First-principles data

tetragonal CoPt8 (I4/mmm) ((001) plane strained biaxially by -0.75%) was studied in MEAM (force field), where its E_strained − E_unstrained equals 1.293 meV atom⁻¹ and its average in-plane stress (σ_xx + σ_yy)/2 (tensile > 0) equals -1.913 GPa.

Within PBEsol, triclinic CsSnSe3 (P-1) is found to have a ΔH_f of -0.68 eV/atom.